First-principles data

1. NbTaTl6S4Se4 (Cmm2, orthorhombic): PBE Ta–neighbour distance averaged over the 4 closest atoms 2.354 Å
2. VTaIn2O8 (Amm2, orthorhombic): PBEsol Ta–neighbour distance averaged over the 4 closest atoms 1.844 Å
3. Ta2CdO6 (C2/m, monoclinic): PBEsol Ta–neighbour distance averaged over the 4 closest atoms 1.915 Å